gaseous CoCp(chd), name: (1,3-cyclohexadiene)(cyclopentadienyl)cobalt; binary-encounter-Bethe (BEB) theory on G0W0 levels//ωB97X-D3(BJ) (remark: not checked against measurements); total electron-impact ionization cross section at 8 eV 0.182 Å²; total electron-impact ionization cross section at 10 eV 1.22 Å²; total electron-impact ionization cross section at 12 eV 2.65 Å²; total electron-impact ionization cross section at 15 eV 5.97 Å²; total electron-impact ionization cross section at 20 eV 12.4 Å²; total electron-impact ionization cross section at 30 eV 22.1 Å²
gaseous Y(OMe), name: methoxoyttrium; binary-encounter-Bethe (BEB) theory on G0W0 levels//ωB97X-D3(BJ) (remark: not checked against measurements); total electron-impact ionization cross section at 8 eV 1.88 Å²; total electron-impact ionization cross section at 10 eV 3.32 Å²; total electron-impact ionization cross section at 12 eV 4.53 Å²; total electron-impact ionization cross section at 15 eV 5.99 Å²; total electron-impact ionization cross section at 20 eV 8.01 Å²; total electron-impact ionization cross section at 30 eV 10.1 Å²